How well do first-principles methods describe FeSi (P213)?

Lattice thermal conductivity at 300 K. Calculations give 17.36 W/(m K) with Boltzmann equation in PET-OMat, on a structure that the potential relaxed and DFT didn't, by the Boltzmann equation in a learned potential. Measurements give 10 W/(m K) (thermal conductivity, 298 K), 10.13 W/(m K) (thermal conductivity, 293 K) and 10.1 W/(m K) (thermal conductivity, 293 K).